With MACE-MPA-0 (machine-learned potential), we obtain for Mg at the Ag position in Au-Ag compound Au4Ag [I4/mmm] (1 out of 5) a substitution energy of -1.21 eV.

With optB88-vdW, we obtain for the Sc-Zn-In compound Sc2Zn3In3 [Pmmm] (remark: doubtful: it includes the strain energy of another functional's geometry) an energy of formation of -0.30 eV per atom.

Calculations on the (001) facet of W-Rh compound WRh2 [I41/amd] (t_film = 11.5 Å) with rev-vdW-DF2 yield a work function of 5.14 eV.

With r2SCAN meta-GGA, we obtain for a neutral Zr vacancy in HfZrV4 [F-43m] (24-atom cell, from the pure elements) a defect formation energy of 3.30 eV.

With PBE0, we obtain for Cl substituting for O (5-fold site) in Ba2CuWO6 [I4/mmm] (1 in 24) a calculated gap between filled and empty levels of 0.000 eV, a net spin moment of the cell of 3 μB and a largest spin moment on one atom of 0.781 μB.

With r2SCAN meta-GGA, we obtain for ordered AlAs0.25Sb0.75(11-20) [P3m1] (t_film = 8.5 Å) a surface energy of 0.56 J/m².

Calculations on the (10-10) facet of La-Ru-In compound LaRuIn [P-62m] (t_film = 19.3 Å) with r2SCAN+SOC yield a work function of 2.56 eV.

With MACE-MPA-0 (machine-learned potential), we obtain for a neutral vacancy on the As sublattice (4-fold site) in RbBe4As3 (rubidium beryllium arsenide) [P4/mmm] (32-atom supercell, referenced to the pure elements) a defect formation energy of 2.77 eV.